{"compound": "As2TeO6", "space_group": "Cmce", "method": "HSE06", "calculated VBM–CBM gap [eV]": 1.92}